Crystal	Space group	Method	Result
CuAlTeSe	Cc	an optimally tuned hybrid with spin-orbit coupling	calculated energy gap 2.31 eV
monoclinic Sc5TiN6	C2/m	DFT-r2SCAN	magnetization M 0.00 Bohr magnetons per atom
Mg2CoIr5B2	P4/mbm	DFT-r2SCAN	B_0 236 GPa
orthorhombic Na4Ba3P4	Immm	HSE06 with spin-orbit coupling, on the junction's k-mesh	calculated energy gap E_g of the crystal forming the junction (spin-orbit interaction included) 0.92 eV